| Compound | Symmetry | System | Functional | Remark | Result |
|---|---|---|---|---|---|
| Al$_{2}$Te$_{3}$ bilayer (α-In$_{2}$Se$_{3}$ type) with the upper layer fourfold side down on the lower layer fourfold side up, sliding from AcBbA BcCaB to AcBbA CaAbC | - | sites labeled bottom to top, uppercase for anions and lowercase for cations | r²SCAN+rVV10 | this method missed its lab check | shear domain wall thickness in the FK model 4.55 nm |
| hydroxylated β-Ga$_{2}$O$_{3}$(010) with a terminal-OH coverage of 5.8 per nm² and a bridging-OH coverage of 5.8 per nm² | - | reaction O-H* + O-Ga(NMe2)2* → (O)2Ga(NMe2)* + HNMe2 (later ligand exchange; following O-H* + Ga(NMe2)3 → O-Ga(NMe2)2* + HNMe2; the grafted Ga is bonded to one O and one OH of the surface), 1.37 nm² surface cell | RPBE//r²SCAN+rVV10 | r2SCAN+rVV10 missed its lab check on barriers; other bonds change too | forward barrier from an intermediate state 0.21 eV; ΔE‡_rev (referenced to an intermediate) 0.23 eV; overall kinetic barrier for reaction and desorption (largest cumulative climb between any state and a later one) 0.21 eV |
| 4H-SiC | P6$_{3}$mc, No. 186 | chlorine on the carbon site adjacent to vanadium on the silicon site, on the hexagonal C and hexagonal Si sites, magnetic moment 2 μB in the 0 charge state and 3 μB in the -1 state, metastable configuration at charge 0 | HISS | the spin is unsure; depends on the cell's size; such values missed their lab check | full width at half maximum of the emission band at 0 K for hole capture at charge -1 0.51 eV |
| tetragonal (P42/nmc) HfO2 with Al on 3.12% of the cation sites, Y on 3.12% of the cation sites and compensating vacancies on 1.56% of the O sites | - | stress-free, one quasi-random Hf30AlYO63 cell | LDA | the same calculation in r2SCAN+rVV10 missed its lab check; the tetragonal cell is distorted, and is tetragonal only on average | ΔE relative to the polar Pca2_1 phase 20.5 meV per formula unit |
| amorphous In-Ga-Zn oxide (In:Ga:Zn = 2:1:1) | - | O atom (neighbours Zn at 1.91 Å (which has 3 O), Zn at 1.97 Å (4 O), In at 2.15 Å (5 O), Zn at 2.19 Å (5 O)), defect-free, quenched sample 7, 1 eV broadening, energy scale calibrated to ZnO's measured peak | r²SCAN with half a core hole | not checked against measurements; a learned potential made the glass | O K-edge XAS peak cross-section (1st of 3 peaks) 1.14 Mb; oxygen K-edge photoabsorption cross section at peak 2 of 3 0.84 Mb; O K-edge XANES intensity at the top of peak 3 of 3 (as a cross section) 0.62 Mb |
| 2H-WS2 | P63/mmc | Nb on W's site next to interstitial H, 2H polytype, at the measured lattice, charge 0, C2v symmetry, local vibrational mode: the 2nd highest of 5 | r²SCAN | - | harmonic wavenumber 1592 cm-1; harmonic wavenumber with deuterium substituted for the hydrogen atom of the defect 1128 cm-1 |
| the gas-phase abstraction SnCl2 + CH3 → SnCl + CH3Cl | - | - | transition-state theory with Eckart tunneling on r²SCAN-D4//ωB97X-D3(BJ) | - | common logarithm of the high-pressure limiting rate coefficient in cm³ molecule⁻¹ s⁻¹ at 100 °C -19.8; common logarithm of the high-pressure limiting rate coefficient in cm³ molecule⁻¹ s⁻¹ at 200 °C -18.2; common logarithm of the high-pressure limiting rate coefficient in cm³ molecule⁻¹ s⁻¹ at 300 °C -17.2; common logarithm of the high-pressure limiting rate coefficient in cm³ molecule⁻¹ s⁻¹ at 400 °C -16.4 |
| Ti–O bond cleavage by HCl in the titanium silicate cluster model Ti(OSiH$_{3}$)$_{2}$(OH)-OSiH$_{3}$ in aqueous solution | - | 3 additional explicit water molecules, 1 M preassociated etchant, incoming ligand binds to the metal first | B3LYP-D4/C-PCM | this method missed its lab check; the metal has fewer neighbors than in many solids, so may react far more easily than its film; the metal may hold too few waters; ωB97M-V's barriers on metals are below measured ones; forms with a further bridge, which can be much lower, were left out | free-energy increase ΔG at 25 °C between the two states identified by ωB97M-V as setting the barrier 44.6 kJ/mol |
| Na adatom on bare InAs(110) | - | - | r²SCAN+rVV10 | this method missed its lab check on barriers | activation energy for adatom hopping in the second easiest direction 0.613 eV |
| a shorted capacitor of polar (Pca21) ZrO2 (001) between Ru(0001) electrodes | - | 8 cation planes thick, hcp Ru strained to fit the film, abrupt single-domain model, polarization counted from cubic fluorite | r²SCAN+rVV10 | this method missed its lab check; the electrode is strained by up to 5.5%; includes any change in the interface's bonding | electron barrier with polarization pointing away from the electrode minus that with it pointing toward the electrode -0.47 eV; effective screening length -0.034 angstrom |
| non-crystalline In-Zn oxide of metal composition In:Zn = 5:1 | - | O atom (bonded to 3 In and 1 Zn at 2.11 to 2.19 Å), quenched sample no. 6, free of defects | r²SCAN with semicore states | such values missed their lab check; a learned potential made the glass | ¹⁷O quadrupole coupling constant (C_Q) 1.40 MHz |
| non-crystalline Ga-Zn oxide of metal composition Ga:Zn = 2:1 | - | Zn atom (bonded to 3 O; to 4 O without the defect; 2.44 Å from the defect) at an O vacancy holding one H (charge +1; as H on metal; the missing O was bonded to 2 Ga and 1 Zn; nearest metals Ga at 2.1 Å, Zn at 2.4 Å, Ga at 2.5 Å, Ga at 2.6 Å and Zn at 3.2 Å) | LAK on r²SCAN geometries | such values missed their lab check; a learned potential made the glass | ⁶⁷Zn quadrupole coupling C_Q (eQV_zz/h) 54.4 MHz |
| non-crystalline In–Ga–Zn oxide with [In]:[Ga]:[Zn] = 2:1:3 | - | Zn atom (bonded to 4 O; 3.19 Å from the defect) at interstitial H (charge +1; as a hydroxyl; nearest metals Zn at 2.2 Å, Zn at 2.4 Å, Zn at 2.4 Å, Zn at 2.5 Å and Zn at 3.2 Å) | r²SCAN | such values missed their lab check; a learned potential made the glass; includes a lasting rearrangement of the glass | ⁶⁷Zn quadrupole coupling C_Q (eQV_zz/h) -14.3 MHz; asymmetry parameter of the nuclear quadrupole interaction 0.55 |
| α-Al$_{2}$O$_{3}$ | - | osmium on the aluminum site ($\mathrm{Os_{Al}}$), charge +1, spin 1, about C1 symmetry, nucleus: O with 3 Al at 1.85 to 2.00 Å and 1 Os at 1.98 Å, 1.98 Å from the atom with the most spin | HSE06 | not fully relaxed | ¹⁷O HFC principal value A$_{ii}$ (lowest in magnitude) 2.48 MHz; ¹⁷O HFC principal value A$_{ii}$ (second largest in magnitude) 4.11 MHz; principal component of A(¹⁷O) with the largest absolute value -13.8 MHz; core contribution to the ¹⁷O Fermi contact term 3.68 MHz |
| amorphous HfO$_{2}$/amorphous In$_{2}$O$_{3}$ heterostructure | - | Hf atom (bonded to 6 O at 2.02 to 2.23 Å; 3.3 Å from the defect's centre; 0.6 Å into the amorphous HfO2 from the interface) at an O vacancy with added N (charge +5; 1.6 Å into the amorphous In2O3 from the interface) in a stack | HSE06 ΔSCF | atoms' shifts narrowly missed their lab check; one small model of the interface; includes a wider rearrangement of the stack; atoms move off their sites; the frozen core made Hf's shifts 21% too large in test molecules | Hf 4f chemical shift relative to the same atom in the absence of the defect 0.68 eV |
| the product complex of the gas-phase protolysis Mo(CH3O)2F4 + CH3OH → Mo(CH3O)3F3 + HF | - | singlet | ωB97X-D3(BJ) (ωB97X-V for some structures) | - | S − ΣS(free reactants) at 298 K, 1 bar -142.4 J/(mol K) |
| inward F diffusion at Al-terminated θ-CuAl$_{2}$(001) | - | 5.5 fluorine adatoms per square nanometer (4 per cell), all left on the surface but the most weakly bound, which moves from its best surface site to its best buried site no deeper than 2.15 Å | BEEF-vdW + harmonic transition-state theory on rescaled rev-vdW-DF2 geometries and vibrations | not checked against measurements; the saddle leads to a state with another adatom moved | log₁₀(k/s⁻¹) at 200 °C -7.5; log₁₀(k/s⁻¹) at 300 °C -4.0; log₁₀(k/s⁻¹) at 400 °C -1.5 |
| fluorinated anatase TiO$_{2}$(101) surface bearing 10.3 F per nm² | - | ligand transfer F* + AlCl(CH3)2 → CH3* + AlFCl(CH3), which hands CH3 to a top Ti atom (originally bonded to 4 O and 2 F), 1.16 nm² surface cell | r²SCAN+rVV10 | this method missed its lab check on barriers; a higher saddle may lie on the way; the path was followed in a higher electronic state | transition-state energy vs. reactants at infinite separation -0.21 eV; reverse activation energy from the adsorbed products 0.62 eV |
| Si$_{3}$H$_{8}$* → SiH$_{3}$SiH$_{2}$SiH$_{2}$* + H* on Br-precovered, Si-terminated tetragonal WSi$_{2}$(112) (6.4 Br/nm²) | - | surface cell area 1.24 nm² | harmonic transition-state theory on rev-vdW-DF2 | this method missed its lab check on clean surfaces' barriers; the surface itself rearranges; the layer has a lower arrangement that the search missed; the layer rearranges into a higher form than its reference, and a lower one may exist; the saddle is mainly another motion than the bond's breaking | log10 of the forward rate constant in s⁻¹ at 200 °C 0.0; log10 of the forward rate constant in s⁻¹ at 300 °C 2.0; log10 of the forward rate constant in s⁻¹ at 400 °C 3.4 |
| 2-atom Sb nanocluster on a single-layer 1T-SnS$_{2}$ nanosheet | - | most stable 3D or vertical isomer | r²SCAN+rVV10 | - | d$_{min}$(Sb-Sb) in the cluster 2.48 angstrom; distance to the nearest surface S atom 3.72 angstrom; net Bader charge of the cluster 0.05 e; Σm_Hirshfeld over the cluster atoms (spin only) 0.0 μB; cluster/support interaction energy with the isolated cluster kept at its adsorbed geometry (positive for attraction) 0.23 eV |
| Ge | - | substitutional iridium impurity ($\mathrm{Ir_{Ge}}$), ground-state configuration in each charge state | HSE06 | the spin is unsure | (0/-1) charge transition level above the VBM at -1.5% hydrostatic volume change 0.522 eV; (0/-1) charge transition level above the VBM at +1.5% hydrostatic volume change 0.525 eV; E$_{v}$-referenced 0/-1 charge-state transition energy at -2% biaxial strain in the (001) plane, most favourable orientation 0.351 eV; E$_{v}$-referenced 0/-1 charge-state transition energy at +2% biaxial strain in the (001) plane, most favourable orientation 0.280 eV; defect level E(0/-1) − E$_{v}$ in the most stable orientation, uniaxially stressed along [110] to -1% strain 0.434 eV; defect level E(0/-1) − E$_{v}$ in the most stable orientation, uniaxially stressed along [110] to +1% strain 0.426 eV |
| Ge4Se3S | P-1 | interstitial Si, an ordered alloy | r²SCAN+rVV10 | - | Si–S nearest-neighbour bond length for charge +4 2.14 angstrom; Si–S nearest-neighbour bond length for charge +2 2.14 angstrom; Si–S nearest-neighbour bond length for charge 0 2.13 angstrom; Si–S nearest-neighbour bond length for charge -2 2.11 angstrom |
| the reaction SiH3CH3* → CH3* + SiH3* on Si-terminated IrSi(011) (axes b < a < c) precovered with 4.4 PF3 per nm² | - | 1.57 nm² cell | rev-vdW-DF2 | not checked against measurements; an adsorbed state may be short-lived | reaction energy with each species adsorbed separately -0.51 eV |
| reaction 5 ZrCp2Cl2(g) + Si2Cl6(g) → ZrSi2(s) + 4 ZrCl4(g) + 25 C2H2(g) | - | - | r²SCAN+rVV10//rev-vdW-DF2 | this method missed its lab check, putting depositions too far uphill | reaction energy (electronic) 63.86 eV; Gibbs free energy of reaction at 200 °C and 1 bar partial pressure of each gas 42.31 eV; Gibbs free energy of reaction at 300 °C and 1 bar partial pressure of each gas 38.35 eV; Gibbs free energy of reaction at 400 °C and 1 bar partial pressure of each gas 34.36 eV |